Computed values

When the initial uptake of bis(ethylcyclopentadienyl)ruthenium after the inhibitor trimethoxy(propyl)silane (100 Pa; a full layer wherever it stays) on bare Ru(0001) versus methylated amorphous SiO2 (a model of SiOCH), with 2.8 Si-CH3 and 1.4 OH per nm² (precursor at 10 Pa) is calculated with transition-state theory on r2SCAN+rVV10 (no better than guessing on published processes) (remark: this method missed its lab check on sticking probabilities; first steps on ideal surfaces, not a film's selectivity; one patch of a glass that a learned potential made; the limits are for a further step that takes 1 s or no time; the slab may have a lower form; this approach missed its lab check on selectivity; uptake on Ru(0001) is rough; uptake on SiOCH may be too high), the lower limit of the common logarithm of the Ru(0001)-to-SiOCH uptake-rate ratio at 150 °C is 4.2 and the maximum log10 ratio of uptake rates, Ru(0001) over SiOCH, at 150 °C (upper bound) is 8.1.